Simulation summary

Cs2TiI2Br4 (space group No. 139); r2SCAN+rVV10; in-plane (ab) hole effective mass: 1.8 m0; mh* (∥ c): 0.78 m0
La2Ag2Si3 (space group No. 63); r²SCAN; ρλ along the worst axis: 110 ×10⁻¹⁶ Ω m²
Zn3BeS4 (space group No. 160); r²SCAN; electron effective mass m*: 0.24 m0
Y3PtIn3Ge2 (space group No. 189); r²SCAN; 5p-projected electron count per In site in the occupied bands: 2.1; occupied In 5p band center relative to the Fermi level: -3.85 eV; 4s-projected electron count per Ge site in the occupied bands: 1.3; occupied Ge 4s band center relative to the Fermi level: -9.16 eV; 4p-projected electron count per Ge site in the occupied bands: 3.0; occupied Ge 4p band center relative to the Fermi level: -3.17 eV
BaLaPt10 (space group Pmmm); r²SCAN; Vzz at the Ba nucleus: 11.2 ×10²¹ V/m²; ηQ(Ba): 0.02; Ba quadrupolar coupling constant CQ (absolute value): 64.0 MHz; highest nuclear quadrupole resonance frequency of barium: 32.0 MHz; Vzz at the La nucleus: 13.8 ×10²¹ V/m²; ηQ(La): 0.09
C12H16N2O4 (space group No. 2); r2SCAN+rVV10; volume: 8.5 Å^3/atom
Bi4AuTe7 (space group No. 164); r2SCAN+rVV10; DOS at the Fermi level (SOC included): 0.57 per eV per atom
CePdZn (space group Pnma); r²SCAN; net magnetization: 0.22 T; electron spin polarisation at εF: 25 %
Eu2InSbO7 (space group No. 74); r2SCAN shifted to the HSE06 gap; real part of the refractive index for E ∥ a at 589 nm: 2.08; index of refraction along b at a wavelength of 589 nm: 2.07; refractive index nc at 589 nm: 2.08
LiMg3Rh2 (space group P-3m1); r²SCAN; dNN(Mg–Rh): 2.63 Å; dNN(Li–Mg): 2.72 Å
La2AuSn (space group No. 38); r²SCAN; La 5d partial density of states at the Fermi level per eV per La atom: 1.09; La 4f partial density of states at the Fermi level per eV per La atom: 0.094; Au 5d partial density of states at the Fermi level per eV per Au atom: 0.088; Sn 5s partial density of states at the Fermi level per eV per Sn atom: 0.013; Sn 5p partial density of states at the Fermi level per eV per Sn atom: 0.24
Mg2Co3P (space group No. 166); r²SCAN; absorption cross section per particle volume (C_abs/V) for a small sphere immersed in water, 400 to 700 nm: 18 μm²/μm³; absorption cross section per particle volume (C_abs/V) for a small sphere immersed in water, 700 to 1350 nm: 3.6 μm²/μm³
BaPd2GaSn (space group No. 129); r²SCAN; DOS at the Fermi level (SOC included): 0.62 per eV per atom
AgCrIO6 (space group No. 163); HSE06; computed band gap in one spin channel: 3.16 eV
C7H5CaNO5 (space group No. 14); r2SCAN+rVV10 shifted to the HSE06 gap; energy at which direct absorption first reaches 1 per micrometre: 5.15 eV; computed optical absorption onset relative to Eg: 0.02 eV; energy at which direct absorption first reaches 10 per micrometre: 5.24 eV; direct contribution to the absorption coefficient at 589 nm: 0.00 per μm; η_max of an ideal 0.5 μm thick solar cell (direct transitions only): 0.0 %
CaAsS3 (space group No. 14); r2SCAN shifted to the HSE06 gap; n∞: 2.39; high-frequency dielectric constant: 5.71; refractive index n (λ = 589 nm): 2.53; long-wavelength refractive-index anisotropy: 0.059; birefringence at 589 nm: 0.069; Abbe number: 12
Pd4Au3Ga2 (space group C2/m); r²SCAN; Pd 4d partial density of states at the Fermi level per eV per Pd atom: 0.21; Au 5d partial density of states at the Fermi level per eV per Au atom: 0.092; Ga 4s partial density of states at the Fermi level per eV per Ga atom: 0.094; Ga 4p partial density of states at the Fermi level per eV per Ga atom: 0.31
Ca2Rh5InGe2 (space group No. 127); r²SCAN; Ca 3d partial density of states at the Fermi level per eV per Ca atom: 0.13; Rh 4d partial density of states at the Fermi level per eV per Rh atom: 0.43; In 5s partial density of states at the Fermi level per eV per In atom: 0.026; In 5p partial density of states at the Fermi level per eV per In atom: 0.37; Ge 4s partial density of states at the Fermi level per eV per Ge atom: 0.024; Ge 4p partial density of states at the Fermi level per eV per Ge atom: 0.19
LaNi2AsN (space group Cmcm); r²SCAN; Ni quadrupolar coupling constant CQ (absolute value): 16.3 MHz; highest nuclear quadrupole resonance frequency of nickel: 8.87 MHz; Vzz at the As nucleus: -2.84 ×10²¹ V/m²; ηQ(As): 0.50; As quadrupolar coupling constant CQ (absolute value): 21.3 MHz; highest nuclear quadrupole resonance frequency of arsenic: 11.1 MHz
CsVO(SO4)2 (space group No. 14); r²SCAN; volume: 15.8 Å^3/atom
YNiSn (space group No. 189); r²SCAN; absorptive part of the interband relative permittivity at 3 eV: 19; absorptive part of the interband relative permittivity at 5 eV: 8.0
TiGe2F8 (space group No. 12); r2SCAN+U+rVV10; Vzz at the Ti nucleus: 1.06 ×10²¹ V/m²; ηQ(Ti): 0.29; Ti quadrupolar coupling constant CQ (absolute value): 6.33 MHz; highest nuclear quadrupole resonance frequency of titanium: 1.34 MHz; Vzz at the Ge nucleus: -20.2 ×10²¹ V/m²; ηQ(Ge): 0.05
Y3Fe2Ga9 (space group No. 71); r²SCAN; average Y Bader charge: 1.58 e; average Fe Bader charge: -0.15 e; average Ga Bader charge: -0.49 e
Nb2PtSe2S4 (space group No. 12); r2SCAN+rVV10; Vzz at the Nb nucleus: 4.75 ×10²¹ V/m²; ηQ(Nb): 0.79; Nb quadrupolar coupling constant CQ (absolute value): 36.8 MHz; highest nuclear quadrupole resonance frequency of niobium: 5.80 MHz; Vzz at the Se nucleus: -3.68 ×10²¹ V/m²; ηQ(Se): 0.56